Calculated properties

1. Sc4AgNi2Zn [R-3m, rhombohedral]: WC calculated band gap Eg 0.00 eV
2. Co3Pt2Cu2 [C2/m, monoclinic]: EAM (force field) compression modulus 179 GPa
3. Zn3Hg5Se4Te4 [Cm]: AM05 average volume per atom 30.0 Å3/atom
4. Pd6SiSb [P4/mmm, tetragonal]: PBEsol formation energy -0.43 eV/atom
5. InSe [P6_3/mmc, hexagonal], starting from the wurtzite structure: r²SCAN+D3(BJ) crystallographic density Dx 5.357 g/cm^3, mean nearest-neighbour (NN) spacing 2.846 Å, lattice parameter a 4.930 Å, unit cell dimension c 5.709 Å, shortest distance between indium and a neighbouring atom 2.846 Å [experiment: InSe (phase not stated): density 5.55 g/cm³]
6. HgZn4As3 [R-3m, rhombohedral]: PET-OMAD-S (machine-learned potential) elastic constant C44 13.02 GPa, ν (Hill average) 0.365, vL (polycrystal) 3.265 km s⁻¹, polycrystalline transverse sound velocity 1.507 km s⁻¹, Debye characteristic temperature from elastic data 187.3 K
7. InGa3Al2N6 [R3, rhombohedral]: PBEsol formation energy -0.80 eV/atom
8. Ca3SnF2 [Cmcm, orthorhombic], external pressure of 1 GPa: GW (G₀W₀@PBEsol) calculated direct gap Eg,dir 1.685 eV, median optical transition energy 3.129 eV
9. Ti4ZnCd [Pmmn, orthorhombic]: r²SCAN formation energy -0.11 eV/atom
10. TiGe2O6 [P-31m, trigonal]: HSE06 calculated direct gap Eg,dir 4.123 eV
11. CsMnBr3 [P6_3/mmc, hexagonal], -2% equibiaxial strain in (0001): PBEsol+U (remark: not the ground state) magnetic moment per atom 1.00 μB per atom
12. ScIn2S4 [Imma, orthorhombic]: MACE-MPA-0 (machine-learned potential) compression modulus 48 GPa
13. Mg5TeSe4 [Immm, orthorhombic]: HSE06 formation energy -1.29 eV/atom
14. In4B2N3As3 [P3m1, trigonal]: r²SCAN calculated band gap Eg 0.00 eV
15. Ta2Co3Si [P63/mmc]: MACE-MPA-0 (machine-learned potential) average volume per atom 12.8 Å3/atom
16. LiGaSe2 [P4/nmm, tetragonal], Pccm site ordering, fraction of unlike pairs = 0%: rev-vdW-DF2 formation energy -0.53 eV/atom